DFT results

## tetragonal Sn₅SSe₃Te (I4mm), uniaxial [001] strain of +2%
hybrid DFT (HSE06) results
theoretical electronic band gap: 0.26 eV

## tetragonal Pd₆PTe₂ (I4mm)
hybrid DFT (HSE06) results
formation enthalpy: -0.38 eV atom⁻¹

## orthorhombic AgCu₃ (Pmmn)
MS-B86bl results
electronic DOS in a window of about ±0.2 eV centered on the Fermi energy: 0.301 states/eV per atom

## rhombohedral TiZrSnS₆ (R3)
r2SCAN+rVV10 results
harmonic mean of the directional hole effective masses: 0.766 m0

## NbRuFeIn (F-43m), +3% biaxial strain in the (001) plane, other dimensions held
vdW-DF results
electronic DOS in a window of about ±0.2 eV centered on the Fermi energy: 0.339 states/eV per atom
average vF: 1.663 10⁵ m/s
ΔE vs. the undeformed cell: 33.82 meV atom⁻¹
half-trace of the in-plane stress tensor (compression negative): 10.23 GPa

## Mg3VIr4 (R-3m)
DFT (r2SCAN) results
remark: doubtful
unit-cell edge length c: 21.14 angstrom

## rhombohedral MgLa₂MoO₆ (R3̄)
WC results
electronic DOS in a window of about ±0.2 eV centered on the Fermi energy: 0.450 states/eV per atom
spin polarization ratio near the Fermi energy: 100 %
largest local spin magnetic moment μ_spin: 1.407 μ_B

## tetragonal Y₂Ni₄AlSi₃ (P4̄m2), -0.8% isotropic strain within the (001) plane
BEEF-vdW results
theoretical electronic band gap: 0.00 eV

## tetragonal Au₃Hg₄ (I4/mmm)
DFT (PBEsol) results
V/N: 19.7 Å3/atom

## monoclinic AgBiSiSe₄ (C2), ordered, space group C2
DFT (r2SCAN) results
remark: doubtful
harmonic mean of the directional hole effective masses: 0.930 m0

## rhombohedral Sn₃PtS₇Te (R3m)
hybrid DFT (HSE06) results
theoretical electronic band gap: 1.09 eV

## hexagonal CaPdO₃ (P6₃/mmc), at a pressure of 8 GPa
DFT (r2SCAN) results
average electron effective mass: 0.84 m0